Computed values

otherwise H-covered Si(001)-2×1, reaction SiH2Cl2(g) → SiH2Cl* + Cl* (dissociative adsorption) at neighbouring atoms of two dimers in one row (bare Si and bare Si), 2.36 nm² cell
functional: r2SCAN+rVV10
ZPE correction to the activation barrier, relative to the adsorbed state: -0.01 eV
zero-point energy correction to the transition-state energy relative to the separated reactants: 0.00 eV
change in zero-point energy on adsorption, before reaction: 0.01 eV
zero-point energy correction to the reaction energy from the separated reactants to the product: 0.02 eV

N vacancy near the SiO2/GaN interface, polar faces of GaN, 1.3 Å into the GaN from interface 1 (Ga-face (0001) GaN against SiO2), site bonded to 4 Ga
functional: r²SCAN
remark: one site in one model; shallow levels aren't counted; the defect moves or rebonds away from this site; includes a wider rearrangement of the stack
most stable defect charge state with the Fermi energy at the valence-band maximum of GaN: 3 e
stable defect charge state at EF = EC of GaN: 0.00 e

amorphous In2O3 (a-In2O3), O atom (bonded to 3 In; 2.65 Å from the defect) at interstitial H (charge +1; as a hydroxyl; nearest metals In at 2.7 Å, In at 2.7 Å, In at 2.7 Å, In at 2.8 Å and In at 2.9 Å)
functional: HSE06 on r2SCAN geometries
remark: such values missed their lab check; a learned potential made the glass
¹⁷O quadrupolar coupling constant C_Q: 5.30 MHz

amorphous InGaZnO_x (In/Ga/Zn molar ratio 2/1/3), O atom (bonded to 2 In and 1 Zn at 1.89 to 2.12 Å), pristine, quenched model 1
functional: HSE06 on r2SCAN geometries
remark: such values missed their lab check; a learned potential made the glass
¹⁷O quadrupolar coupling constant C_Q: 4.10 MHz

appearance of Co⁺ from gas-phase CoH under electron impact (co-products: H + 2 e⁻)
functional: ωB97M-V//ωB97X-D3(BJ)
remark: not checked against measurements; the double hybrid and the other functionals disagree
thermodynamic threshold energy at 0 K: 10.08 eV

hydroxyl-terminated α-Al2O3(0001) (bridging OH, 15.3 nm⁻²), ordered monolayer of the silanetriol C12H25F3O3Si (O-H* + R-Si(OH)3 → O-Si(OH)2R* + H2O, R = 12,12,12-trifluorododecyl), molecular coverage 3.41 nm⁻², 2 per periodic cell
functional: BEEF-vdW on rev-vdW-DF2 geometries
remark: this kind of calculation missed its lab check; such changes were mostly too negative; the silanes aren't cross-linked
ΔWF upon coating (vacuum-level offset, band bending not included): 2.71 eV

As-terminated In0.5Ga0.5As(001) capped with Al2O3, Al atom (bonded to 3 O at 1.78 to 1.91 Å and 1 As at 2.34 Å; 0.6 Å into the amorphous Al2O3 from the interface) in a stack
functional: PBEsol ΔSCF on HSE06 geometries
remark: atoms' shifts narrowly missed their lab check; one small model of the interface; the alloy is an ordered stand-in; the frozen core made Al's shifts 12% off in test molecules
Al 2p CLS vs. mean BE inside a-Al2O3: -0.89 eV
ΔEB(Al 2p, initial state) relative to the amorphous Al2O3 interior mean: 0.03 eV
final-state contribution to the Al 2p core-level shift relative to the mean line inside the amorphous Al2O3: -0.92 eV

[WO(O2)3]²⁻ in aqueous solution, roughly pentagonal bipyramidal, singlet, ligand bound by 6 O; ligand, in any protonation state: peroxide
functional: B3LYP-D4/C-PCM with no outer waters
highest harmonic vibrational frequency: 922 cm-1

pristine C54 TiSi2(001), Cl atom (bonded to Si; Cl-Si 2.05 Å; one of 2 alike) of intact adsorbed Si2Cl6, at a coverage of 0.64/nm²
functional: RPBE ΔSCF on r2SCAN+rVV10 geometries
remark: not checked against measurements; the thin slab distorts; the surface is metastable, as it has a lower form; partly dissociated, with a bond stretched by over 18%; at best metastable, as a reacted form is lower; a bond of the surface opens; a charge-transfer final state, so the main line may lie higher
BE(Cl 2p3/2) + Φ(adsorbate-free surface) − BE(Cl 2p3/2, Cl bonded to Si in Si2Cl6 gas): -2.85 eV

gas-phase dissociation ZnEt(NMe2) → Zn(NMe2) + C2H5
functional: PBE0-D3(BJ)//ωB97X-D3(BJ)
remark: not checked against measurements
BDE at 0 K: 2.85 eV

reaction Ru(Me-amd)2(CO)2(g) + SiH4(g) → Ru(s) + SiH3N(C(CH3)(NCH3))(CH3)(g) + CH3NHCHCH2(g) + CH2NH(g) + 2 CO(g), Me-amd: N,N'-dimethylacetamidinate
functional: CCSD(T) with measured sublimation enthalpies
heat of reaction at 298 K (ΔH): 1.74 eV

clean GaP(110) surface, reaction Al(CH3)3(g) → Al(CH3)2* + CH3* (dissociative adsorption; Al(CH3)2 goes to the P atom and CH3 to the Ga atom) at two bonded surface atoms (bare Ga and bare P), cell area 1.25 nm²
functional: transition-state theory on HSE06-D3(BJ)//r2SCAN+rVV10
remark: r2SCAN+rVV10 missed its lab check on barriers
log10(k/s⁻¹) from the adsorbed state at 400 °C: 12.2
log10(k/s⁻¹) from the adsorbed state at 550 °C: 12.3
log10(k/s⁻¹) from the adsorbed state at 700 °C: 12.4

amorphous SiO2 with 4.1 OH per nm², Hf(NO3)4 adsorbed on a full inhibitor layer of (dimethylamino)trimethylsilane (bound by SiMe3(NMe2) + H* → SiC3H9* + C2H7N; 2.8 per nm²), 1.45 nm² cell, gas at 10 Pa
functional: transition-state theory on optB88-vdW//r2SCAN+rVV10
remark: not checked against measurements; one patch of a glass that a learned potential made; the slab has a lower form; with estimated vibrations
log10 of the equilibrium fractional coverage by the intact molecule at 250 °C, ignoring reactions: -5.8

zinc and tantalum co-doped AlN, rocksalt phase, at 4.17% and 2.08% of the cation sites, respectively, relaxed lattice parameters and positions (zero stress), one Al45Zn2TaN48 SQS, no configurational averaging
functional: LDA
remark: not checked against measurements
lattice constant a: 4.036 Å

Ni_4 adsorbed on pristine β-Si3N4(0001), most stable isomer not lying flat on the surface
functional: r2SCAN+rVV10
remark: an atom lies within the surface; the surface is metastable, as it has a lower form
d_min(Ni-Ni) in the cluster: 2.32 Å
shortest distance to a surface N atom: 1.89 Å
net Bader charge of the cluster: 1.27 e
μ_spin(cluster), Hirshfeld: 5.1 μB
adhesion energy from a single-point free-cluster reference at the supported geometry (positive if bound): 10.79 eV

solid C8H24N4O4Si (SMILES CN(C)O[Si](ON(C)C)(ON(C)C)ON(C)C), molecular solid, P21/c, 4 f.u. per primitive cell
functional: PBE0-D4//rev-vdW-DF2
remark: the same calculation in rev-vdW-DF2 missed its lab check on differences between like compounds
electronic energy change on sublimation (no vibrational terms): 92.1 kJ mol⁻¹
heat of sublimation at 298 K (approximated as static energy − 2RT): 87.1 kJ mol⁻¹
DFT-D4 dispersion term in the electronic sublimation energy: 98.1 kJ mol⁻¹

cubic CoSi (P213), Si lattice sites left vacant at random, 12.0 per 100 lattice sites, i.e. 24% of the Si sublattice, ferromagnetic initialization
functional: LDA on PBEsol geometries
density of states at the Fermi level: 0.81 states/(eV atom)

monoclinic (P21/c) HfO2 with Lu on 12.5% of the cation sites and Nb on 12.5% of the cation sites, stress-free, one quasi-random Hf24Lu4Nb4O64 cell
functional: GGA-PBEsol
remark: not checked against measurements
average ion-clamped dielectric constant ε∞: 5.16

wurtzite ZnO with 4.17% Mg on the cation sublattice, σ = 0, Zn46Mg2O48 SQS (one configuration), lowest path found for P reversal of 48 f.u., no constraint on the path
functional: GGA-PBEsol
remark: not checked against measurements
energy barrier for polarization reversal: 56.9 meV per formula unit

*CH3CHCHCCH → *CH3CCHCCH + *H on the Al/Ir-terminated IrAl(110) facet
functional: r2SCAN+rVV10//rev-vdW-DF2
remark: not checked against measurements
ΔE_rxn (species adsorbed separately): -0.19 eV

SiH2I2 adsorbed on W(110)-(2×1)-O with 0.5 ML O in threefold hollows, coverage 0.88 per nm², reacted: split into SiH2I (on W) and I (on W), 1 I-Si bond opened
functional: vdW-DF2
remark: not checked against measurements; other products may be lower
reactive adsorption energy from the gas (negative if exothermic): -1.21 eV

AlH2 adsorbed on Rh(111)
functional: rev-vdW-DF2
remark: a bond is so stretched that an adsorbate may be little more than its pieces
d_min(Al–Rh), adsorbate Al to surface Rh: 2.45 Å
d_min(H–Rh), adsorbate H to surface Rh: 1.61 Å
length of the Al–H bond in the adsorbed state: 1.59 Å

a-HfO2 (6.7 OH/nm²), inhibitor layer of hexamethyldisilazane (bound by SiMe3(NHSiMe3) + H* → SiC3H9* + SiC3H11N), surface cell area 1.19 nm²
functional: r2SCAN+rVV10
remark: this method missed its lab check on layers' densities and losses; one patch of a glass that a learned potential made; this layer may not form
coverage at saturation, defined by site exhaustion or by further molecules gaining over 0.5 eV less than the first: 2.5 molecules per nm²

gas-phase reaction HfBr → Hf + Br
functional: ωB97M(2)//PBE0-D3(BJ)
remark: not checked against measurements; spin-orbit coupling is treated only roughly
bond dissociation enthalpy (BDE) at 298 K: 401.4 kJ mol⁻¹

cyclo[C(CH)CCHCHCH] adsorbed on Si-terminated IrSi(011) (axes b < a < c)
functional: RPBE//rev-vdW-DF2
remark: the same calculation in rev-vdW-DF2 missed its lab check
formation energy w.r.t. CH4(g) + H2(g): 8.48 eV

amorphous SiCN:H with a hydrogen content of 39 at.% (simulation cell Si36N22C28H54), reaction Si-N + HF → Si-F + H-N of one molecule with one Si-N bond, for cleavage of one 1.79 Å bond chosen for its low final-state energy, with attack on Si bound to 4 N and the leaving N bridging 3 Si at 112° and 127° to the cleaved bond
functional: r2SCAN+rVV10
remark: this method missed its lab check on reaction energies; the glass is a bond-switching model; the molecule splits at another bond first
product-state energy with the free molecule plus empty glass as the zero of energy (negative = more stable): -2.25 eV

*AlH2(CH2CHCH2) → *AlH(CH2CHCH2) + *H on the Al/Rh-terminated RhAl(110) facet
functional: harmonic transition-state theory on optB88-vdW//rev-vdW-DF2
remark: the same calculation in rev-vdW-DF2 missed its lab check on barriers
log10 kf(200 °C) in s⁻¹: 12.9
log10 kf(300 °C) in s⁻¹: 12.9
log10 kf(400 °C) in s⁻¹: 12.9
log10 of the reverse rate constant in s⁻¹ at 300 °C, per site at unit coverages: 11.9
log10 of the reaction probability per incident gas molecule at 300 °C: 0.0

wurtzite GaN, gallium vacancies, charge state -3, free-carrier scattering neglected, defect concentration 1 × 10²⁰ cm⁻³
functional: r2SCAN + T-matrix and Boltzmann transport
remark: this method missed its lab check on dopants that give free carriers; the defect's scattering is probably a little low; a lower structure may have been missed; this charge state may not be the stable one
average inverse relaxation time for phonon-defect scattering at 1 THz: 0.29 ns⁻¹
average inverse relaxation time for phonon-defect scattering at 1.5 THz: 1.5 ns⁻¹
average inverse relaxation time for phonon-defect scattering at 2 THz: 4.9 ns⁻¹
average inverse relaxation time for phonon-defect scattering at 3 THz: 29 ns⁻¹
average inverse relaxation time for phonon-defect scattering at 4 THz: 130 ns⁻¹
average inverse relaxation time for phonon-defect scattering at 6 THz: 99 ns⁻¹

adsorbate-free Cu(111), S atom (bonded to 3 Cu of the surface) of adsorbed atomic S, at a coverage of 1.14/nm²
functional: r2SCAN ΔSCF on r2SCAN+rVV10 geometries
remark: not checked against measurements
S 2p3/2 binding energy shift relative to S bonded to 2 H in gas-phase H2S, with the work function of the adsorbate-free surface added: -4.70 eV
initial-state (IS) shift of the S 2p3/2 core-electron binding energy from that of S attached to 2 H in gaseous H2S, corrected by adding the adsorbate-free surface's work function: 0.05 eV
screening contribution to the S 2p3/2 binding energy shift with respect to S bound to 2 H in gaseous H2S, with the work function of the adsorbate-free surface added: -4.75 eV

diamond-cubic Ge (Fd-3m), In on Ge's site, charge -1, no free-carrier scattering, 1e20 defects/cm³
functional: r2SCAN + T-matrix and Boltzmann transport
remark: this method missed its lab check on dopants that give free carriers
average rate of phonon scattering by defects at 0.5 THz from bond-stiffness changes alone: 0.011 ns⁻¹
average rate of phonon scattering by defects at 1 THz from bond-stiffness changes alone: 0.20 ns⁻¹
average rate of phonon scattering by defects at 1.5 THz from bond-stiffness changes alone: 1.8 ns⁻¹
average rate of phonon scattering by defects at 2 THz from bond-stiffness changes alone: 41 ns⁻¹
average rate of phonon scattering by defects at 3 THz from bond-stiffness changes alone: 29 ns⁻¹
average rate of phonon scattering by defects at 4 THz from bond-stiffness changes alone: 4.9 ns⁻¹

an adlayer of CH on Co(0001), 0.85 nm² cell
functional: rev-vdW-DF2
remark: the program warned about an electronic state
φ (coverage 9.4 nm⁻²): 4.22 eV
average Bader charge per adsorbate at a coverage of 9.4 nm⁻²: -0.45 e
φ (coverage 11.8 nm⁻²): 3.98 eV
average Bader charge per adsorbate at a coverage of 11.8 nm⁻²: -0.41 e

amorphous SiO2 containing one OH for every six silicon atoms (simulated as Si36O75H6), reaction Si-OH + HF → Si-F + H2O of one molecule with one Si-OH bond, scission of one typical 1.61 Å bond, first shell of attacked Si: 4 O, of departing O: 1 H + 1 Si, O-centered angle involving this bond 119°
functional: PBE0-D3(BJ) on r2SCAN+rVV10 geometries
remark: the same calculation in r2SCAN+rVV10 missed its lab check on reaction energies; the glass is a bond-switching model
reaction energy ΔE (from the isolated molecule and bare glass, byproduct released as gas, negative if favorable): -0.25 eV